Computed values

Task: estimate the PBEsol result for the band of the N-C stretch of CH3 bonded to N (mixed with the N-C stretch of CH2 bonded to C and N; C-C stretch of CH3 bonded to C; the higher in wavenumber of 2 such; one mode per cell) at the reacting site after the step N-H* + Hf(NEtMe)4 → N-Hf(NEtMe)3* + HNEtMe on (101) surface of α-cristobalite SiO2 with 4.9 NH2 groups per nm² (cell area 1.6 nm²) (remark: not checked against measurements; one of several forms of this termination; the product may have lower forms).
Answer: infrared band strength per cell for out-of-plane polarisation 3.5 km/mol